TPSSh predicts that Pb₅MgSeTe₅ (P3m1) has a theoretical smallest direct gap of 1.149 eV.